Relaxed structures from a DFT study of these cases:
- a (001) superlattice of perovskite SrTiO3 and SrZrO3; 2 and 2 cation planes in turn, stress-free
- perovskite SrZrO3; stress-free

They can include metastable forms, forms that only their symmetry keeps from distorting, and reference structures, such as a clean host or a free molecule. Many lattices were held, and may come from another functional. Learned potentials proposed many of the starting structures, and made any amorphous part.

A crystal, started in the perovskite structure (Sr2TiZrO6), loosely relaxed in PBEsol with the lattice free:
{"group": "Pc", "cell": {"a": 15.987, "b": 5.659, "c": 5.659, "beta": 90.12}, "sites": [["O", "2a", 0.1117, 0.0631, 0.317], ["O", "2a", 0.1277, 0.4388, 0.6927], ["O", "2a", 0.2503, 0.2121, 0.0033], ["O", "2a", 0.3721, 0.4383, 0.3129], ["O", "2a", 0.3908, 0.0619, 0.6893], ["O", "2a", 0.5113, 0.2893, 0.0148], ["O", "2a", 0.6219, 0.0013, 0.2623], ["O", "2a", 0.6397, 0.4883, 0.7495], ["O", "2a", 0.7499, 0.2133, 0.0169], ["O", "2a", 0.861, 0.4964, 0.7592], ["O", "2a", 0.8778, 0.0046, 0.7574], ["O", "2a", 0.9891, 0.2854, 0.0097], ["Sr", "2a", 0.2498, 0.2435, 0.5015], ["Sr", "2a", 0.5129, 0.2537, 0.482], ["Sr", "2a", 0.7495, 0.2479, 0.4779], ["Sr", "2a", 0.9859, 0.256, 0.4952], ["Ti", "2a", 0.6302, 0.2496, 0.9739], ["Ti", "2a", 0.8692, 0.2494, 0.9772], ["Zr", "2a", 0.1195, 0.2494, 0.0027], ["Zr", "2a", 0.3806, 0.2504, 0.9991]]}

A crystal, started in the perovskite structure (48 O, 16 Sr, 8 Ti and 8 Zr atoms), loosely relaxed in PBEsol with the lattice free:
80
Lattice="7.9948 -0.0005 -0.0023 -0.0005 8.0003 0.0069 -0.0047 0.0139 15.9925" pbc="T T T"
Sr 3.965 0.091 0.226
Sr 7.939 0.055 0.194
O 5.846 1.891 0.178
O 2.269 2.022 0.18
Sr 3.94 4.053 0.198
Sr 7.954 4.087 0.229
O 1.848 5.862 0.182
O 6.269 6.032 0.18
O 0.058 1.97 1.899
O 4.057 5.973 1.898
O 6.05 3.976 2.037
O 2.056 7.959 2.033
Ti 1.904 2.093 2.077
Ti 5.903 2.101 2.093
Ti 1.906 6.094 2.095
Ti 5.902 6.101 2.077
O 1.989 3.959 2.16
O 5.987 7.977 2.153
O 4.058 2.031 2.288
O 0.059 6.031 2.29
Sr 3.909 0.027 3.997
Sr 7.915 0.057 3.99
O 1.869 1.881 4
O 6.275 2.05 3.999
Sr 7.914 4.043 3.999
Sr 3.936 4.05 3.995
O 5.864 5.94 4.003
O 2.276 6.005 4
O 4.062 1.99 5.706
O 0.063 5.994 5.713
O 6.036 0.027 5.869
Ti 5.906 1.938 5.896
Ti 1.908 2.067 5.917
O 2.039 3.959 5.867
Ti 5.904 5.935 5.929
Ti 1.909 6.072 5.901
O 6.019 4.026 5.955
O 2.023 7.96 5.956
O 0.062 2.005 6.109
O 4.058 6 6.113
O 2.267 2.009 7.822
O 5.82 2.005 7.824
Sr 3.967 3.936 7.763
Sr 7.973 4.01 7.789
O 1.821 5.948 7.827
O 6.262 6.066 7.827
Sr 3.988 7.995 7.797
Sr 7.98 7.951 7.765
O 0.016 1.499 9.706
O 4.017 5.499 9.702
Zr 2.011 1.985 9.908
Zr 6.009 2 9.909
O 1.519 3.986 9.931
O 6.518 4.001 9.877
Zr 2.013 5.989 9.912
Zr 6.009 5.997 9.913
O 2.519 7.987 9.877
O 5.514 8 9.934
O 4.012 2.471 10.123
O 0.019 6.47 10.13
Sr 0.018 0.049 12.016
O 1.781 1.949 11.998
O 6.246 2.051 11.998
Sr 0.016 3.962 11.974
Sr 4.019 4.052 12.016
O 2.25 6.039 12.002
O 5.773 5.97 12.001
Sr 4.005 7.963 11.976
O 4.009 1.528 13.88
O 0.009 5.531 13.88
O 6.507 0.015 14.033
O 2.511 4.009 14.031
Zr 2.005 2.019 14.083
Zr 6 2.021 14.079
Zr 2.002 6.015 14.085
Zr 6.001 6.025 14.085
O 5.506 4.016 14.156
O 1.509 8.01 14.164
O 0.013 2.501 14.305
O 4.007 6.501 14.311

A crystal, started in the perovskite structure (Sr2TiZrO6), relaxed in PBEsol with the lattice free:
{"group": "Pmc2_1", "cell": {"a": 15.895, "b": 5.666, "c": 5.692}, "sites": [["O", "2a", 0, 0.312, 0.0131], ["O", "2b", 0.5, 0.2923, 0.982], ["O", "4c", 0.115, 0.0519, 0.6953], ["O", "4c", 0.1459, 0.4428, 0.3035], ["O", "4c", 0.261, 0.2002, 0.9819], ["O", "4c", 0.37, 0.4966, 0.2406], ["O", "4c", 0.3914, 0.0097, 0.2478], ["Sr", "2a", 0, 0.2455, 0.4661], ["Sr", "2b", 0.5, 0.253, 0.5253], ["Sr", "4c", 0.2633, 0.2477, 0.5206], ["Ti", "4c", 0.3803, 0.249, 0.0283], ["Zr", "4c", 0.1302, 0.2528, 0.9957]]}

A crystal, started in the perovskite structure (Sr2TiZrO6), relaxed in r2SCAN+rVV10 with the lattice free:
{"group": "Pmc2_1", "cell": {"a": 15.958, "b": 5.675, "c": 5.694}, "sites": [["O", "2a", 0, 0.3068, 0.011], ["O", "2b", 0.5, 0.2884, 0.984], ["O", "4c", 0.1166, 0.053, 0.6944], ["O", "4c", 0.1447, 0.4423, 0.3043], ["O", "4c", 0.2613, 0.2045, 0.9841], ["O", "4c", 0.3711, 0.4964, 0.2412], ["O", "4c", 0.3905, 0.0093, 0.2477], ["Sr", "2a", 0, 0.2462, 0.4694], ["Sr", "2b", 0.5, 0.2529, 0.5224], ["Sr", "4c", 0.2636, 0.2477, 0.5184], ["Ti", "4c", 0.3804, 0.249, 0.0273], ["Zr", "4c", 0.1304, 0.2526, 0.9961]]}

A crystal, started in the perovskite structure (Sr2TiZrO6), relaxed in LDA with the lattice free:
{"group": "Pmc2_1", "cell": {"a": 15.787, "b": 5.608, "c": 5.624}, "sites": [["O", "2a", 0, 0.3126, 0.0125], ["O", "2b", 0.5, 0.2928, 0.9834], ["O", "4c", 0.1152, 0.055, 0.6916], ["O", "4c", 0.1462, 0.4387, 0.3071], ["O", "4c", 0.2612, 0.2003, 0.9823], ["O", "4c", 0.3702, 0.4976, 0.2437], ["O", "4c", 0.3915, 0.0086, 0.25], ["Sr", "2a", 0, 0.2452, 0.4644], ["Sr", "2b", 0.5, 0.2523, 0.5233], ["Sr", "4c", 0.2642, 0.2472, 0.5197], ["Ti", "4c", 0.3804, 0.2493, 0.0258], ["Zr", "4c", 0.1304, 0.2531, 0.995]]}
